Calculated properties

DFT-PBEsol gives Ta4P4TeSe3 (space group C2, no. 5) (remark: doubtful: it relaxed to a cell whose proportions differ from the given one's by over 8%) an incompressibility of 135 GPa.
WC gives ScW2Al4 intermetallic (space group I4/mmm, no. 139) a mean atomic volume of 16.4 A^3/atom.
DFT (LDA) gives CsRbO2 (space group Imm2) a m_e* of 0.57 m_0.
DFT-PBEsol gives Sn3Ge2SiN8 (space group R3m) (at 6 GPa) a theoretical minimum direct band gap of 0.840 eV.
DFT-r2SCAN gives Ag2HgGeSe3Te (space group Cm, no. 8) a mean atomic volume of 27.9 A^3/atom.
DFT-HSE06 gives WRu3In2 (space group P4/mmm) a theoretical bandgap energy of 0.00 eV.
DFT-PBEsol gives BaCa2O3 (space group Immm) a mean atomic volume of 16.6 A^3/atom.
DFT-HSE06 gives Mg3Sc4Cu intermetallic (space group P4/mmm, no. 123) a mean atomic volume of 21.9 A^3/atom.
DFT-r2SCAN predicts that rutile (titanium dioxide) (+3.6% shear strain between [110] and [001]) has a mean nearest-neighbor separation of 1.939 Å, a distance from oxygen to the closest atom in its first coordination shell of 1.930 Å and a d_max from O to its first coordination shell of 1.981 Å.
PET-MAD-S 1.6 (machine-learned potential) gives Cd2GeSiSb4 (space group I-4) (remark: without LO-TO splitting) a maximum zone-center phonon frequency (no LO-TO splitting) of 326 cm^-1.
rev-vdW-DF2 predicts that Cd2ZnSeTe2 (space group Cm, no. 8) has a theoretical minimum direct band gap of 0.501 eV.
DFT-r2SCAN predicts that CuZn2Si (copper zinc silicide) (space group Pmm2, no. 25) (remark: doubtful) has an orientation-averaged ρλ product of 8.410 10⁻¹⁶ Ω m².